First-principles data

At the DFT-HSE06 level, Ce$_{2}$NBr$_{3}$ (space group No. 88) shows a computed band gap of 3.8 eV.